Simulation summary

luzonite Ga3AlAs4 in P-43m, Er on Al's site, an ordered alloy / DD-RSH-CAM / distance from the Er atom to its nearest neighbour, As (charge 0) 2.70 Å / displacement of the Er atom from the lattice site (charge 0) 0.04 Å